DFT results

[DFT-PBEsol] In6P3As2Sb [P1], neutral Sb-on-P antisite (site 3 of 3), 36-atom cell, from the pure elements: E_f = 0.32 eV
[r2SCAN+D4] RbNaHgF6 [P312], neutral F interstitial, 27-atom cell, from the pure elements: E_f = -0.27 eV
[hybrid DFT (HSE06)] PbCd2Te3 [Pmn2_1, No. 31], neutral point defect v(Te) (next to 3 Cd and 1 Pb), 24-atom cell, chemical potentials of the pure elements (remark: doubtful: it includes the strain energy of another functional's geometry): E_f = 2.50 eV
[DFT (r2SCAN)] Ca5Mg4Y [P4/mmm, No. 123], neutral point defect Ca(Mg) (site 1 of 2), 40-atom cell, chemical potentials of the pure elements: E_f = 0.42 eV
[r2SCAN+rVV10] VFeCoGa [F-43m], neutral Ga vacancy, 32-atom cell, from the pure elements (remark: doubtful): E_f = 2.85 eV
[DFT (r2SCAN)] TaNbW2 [Fm-3m, No. 225], neutral point defect v(Ta), 32-atom cell, chemical potentials of the pure elements: E_f = 5.17 eV
[SevenNet-0 (machine-learned potential)] La3ScO6 [R-3, No. 148], neutral point defect v(O) (next to 1 Sc), 40-atom cell, chemical potentials of the pure elements: E_f = 6.28 eV
[rMS-RPBEl] Cs2TaBr6 [Fm-3m, No. 225], neutral point defect Ta(i), 36-atom cell, chemical potentials of the pure elements (remark: doubtful: it includes the strain energy of another functional's geometry): E_f = 3.36 eV
[hybrid DFT (HSE06)] HfZrCS [P-3m1, No. 164], neutral point defect v(S), 32-atom cell, chemical potentials of the pure elements (remark: doubtful: it includes the strain energy of another functional's geometry): E_f = 4.42 eV
[DFT-PBEsol] CaMg5Se6 [C2/m, No. 12], neutral point defect Se(i), 36-atom cell, chemical potentials of the pure elements: E_f = 1.82 eV
[hybrid DFT (HSE06)] Cd3Se2Te [I-4m2, No. 119], neutral point defect v(Se), 30-atom cell, chemical potentials of the pure elements: E_f = 3.19 eV
[MACE-MPA-0 (machine-learned potential)] Pt7ZnSi2 [I4/mmm, No. 139], neutral point defect Si(i), 30-atom cell, chemical potentials of the pure elements: E_f = 0.48 eV